Simulation summary

rev-vdW-DF2 predicts that the reaction Ti(N(CH3)2)2(C2H4)Cl* → Ti(N(CH3)2)2Cl* + C2H4* on Al-terminated γ-TiAl(110) (remark: this method puts whole depositions too far uphill) has a ΔE of reaction with adsorbates at infinite separation of 0.03 eV. r2SCAN+rVV10 predicts that the reaction Si-O + H2O → Si-OH + H-O of one molecule with one Si-O bond in phosphosilicate glass with one P to eight Si (modelled as Si32P4O74) (at one 1.63 Å bond picked for a low transition state, with the attacked Si bonded to 4 O, and the leaving O to 2 Si at an angle of 126° to the bond) (remark: this method missed its lab check on reaction energies; the glass is a bond-switching model) has a ΔE_rxn (vs. free molecule + empty glass, negative = favourable) of -0.53 eV. HSE06-D3(BJ)//r2SCAN+rVV10 predicts that the reaction O-Hf(C5H5)(NMe2)2* + O3 → O-Hf(C5H5)(NMe2)(NMeCH2-OOOH)* (oxidant's insertion; following O-H* + HfCp(NMe2)3 → O-Hf(C5H5)(NMe2)2* + HNMe2; the grafted Hf is bonded to one O of the surface) on α-cristobalite SiO₂(101) with 4.9 single Si-OH groups per nm² (1.63 nm² supercell) (remark: not checked against measurements) has an overall reaction energy, from the separated reactants to the product of -2.71 eV. r2SCAN+rVV10//rev-vdW-DF2 predicts that COOH* dissociation into CO* and OH* on Ru(101̄5) (remark: not checked against measurements) has a ΔE of reaction with adsorbates at infinite separation of -1.35 eV. optB88-vdW//rev-vdW-DF2 gives splitting of chemisorbed AlCl₃F into adsorbed AlCl₃ and a fluorine adatom on Al-terminated Al₃Ti(110) (remark: this method puts whole depositions too far uphill) a ΔE of reaction with adsorbates at infinite separation of -0.03 eV. rev-vdW-DF2 on r2SCAN+rVV10 geometries gives the reaction Si-N + H2 → Si-H + H-N of one molecule with one Si-N bond in SiN:H (Si-rich, amorphous, H content 13 at.%, model Si₅₂N₅₆H₁₆) (attack on Si bonded to 4 N, cleaving one typical 1.71 Å bond to N that links 3 Si, at 105° and 117° to that bond) (remark: the same calculation in r2SCAN+rVV10 missed its lab check on reaction energies; the glass is a bond-switching model; the attacked bond doesn't fully break) a ΔE_rxn (vs. free molecule + empty glass, negative = favourable) of 1.09 eV. optB88-vdW//rev-vdW-DF2 predicts that the decomposition of MoOCl₄* into MoOCl₃* and Cl* over the Mo/Si-terminated (110) facet of MoSi₂ in its tetragonal phase (remark: this method puts whole depositions too far uphill) has a ΔE of reaction with adsorbates at infinite separation of -0.76 eV. r2SCAN+rVV10//rev-vdW-DF2 gives the HCl* + O* → OH* + Cl* step on the Si-terminated (112) facet of tetragonal WSi₂ (remark: not checked against measurements; the surface itself rearranges) a ΔE of reaction with adsorbates at infinite separation of -1.84 eV. r2SCAN+rVV10//rev-vdW-DF2 gives the surface dissociation step CH₃CH(CH₃)NC(CH₃)NC(CH₂)CH₃* + * → CH₃CH(CH₃)NC(CH₃)NC(CH)CH₃* + H* on Al/Ni-terminated NiAl(110) (remark: not checked against measurements) a ΔE of reaction with adsorbates at infinite separation of -0.23 eV. HSE06-D3(BJ)//r2SCAN+rVV10 gives the reaction N-H* + Ru(chd)(CO)3 → N-Ru(CO)3(chd·H)* (with further changes of bonds; Ru(chd)(CO)3 = tricarbonyl(1,3-cyclohexadiene)ruthenium) on NH₂/NH₃-terminated AlN(0001), with NH₂ on 3/4 and NH₃ on 1/4 of the topmost Al atoms (surface cell area 1.00 nm²) (remark: not checked against measurements; includes a surface proton's move; other bonds change too; the polar slab has an unscreened field) a reaction energy from the separated reactants to the adsorbed products of 1.27 eV. rev-vdW-DF2//r2SCAN+rVV10 gives the reaction Si2H5* → SiH2* + SiH3* (decomposition of an adsorbed fragment; the group's SiH3 moves to a surface Ge atom that is three or more bonds from its site, and its Si atom bonds to a surface Ge atom that is two bonds from its site) at the two atoms of one dimer (Ge-Si2H5 and Ge-H) on otherwise clean Si(001)-(2×1) with a Ge top layer (2.36 nm² supercell) (remark: not checked against measurements) an energy of reaction to the product, lowest-energy site found of -0.35 eV. r2SCAN on r2SCAN+rVV10 geometries predicts that the reaction Zr-O + H2O → Zr-OH + H-O of one molecule with one Zr-O bond in ZrO₂ in non-crystalline form (arithmetic mean across 3 typical bonds) (remark: the same calculation in r2SCAN+rVV10 missed its lab check on reaction energies; a learned potential made the glass; the search is unsure in glasses with a metal; at some sites the attacked bond doesn't fully break) has a ΔE_rxn (vs. free molecule + empty glass, negative = favourable) of 0.43 eV.